{"formula": "CsK2LaCl6", "sg": "Fm-3m", "xc": "r²SCAN+rVV10", "cesium p-band centre (occupied states only) [eV]": -5.31}